Calculated properties

r2SCAN+rVV10 run on ScGe₂TaO₆ in Pmm2 finished: mean electron effective mass = 0.44 electron masses
PBEsol run on rock-salt SrTe in Fm-3m, -1.5% biaxial strain in the (001) plane finished: lowest optical phonon at the zone centre (negative if imaginary) = 113.7 cm⁻¹, mean electronic relative permittivity = 6.349
PBEsol run on LiSbS₃ in R3c finished: formation energy = -0.40 eV per atom
r2SCAN run on WMoO6 in P4mm finished: computed smallest direct gap = 0.448 eV
PBE+D3(BJ) run on Bi₂Te₂Se in R3̄m, -3% biaxial strain in the (0001) plane finished: lowest optical phonon at the zone centre (negative if imaginary) = 40.85 cm⁻¹
r2SCAN run on dicobalt silicate in Fd3̄m finished: net magnetic moment = 0.86 μB per atom
PBEsol run on In₅GaPAs₅ in P3m1 finished: volume = 26.9 Å³ per atom
LAK run on RbCuPb2Cl6 in P4/mmm (remark: doubtful: it includes the strain energy of another functional's geometry) finished: formation energy = -1.11 eV per atom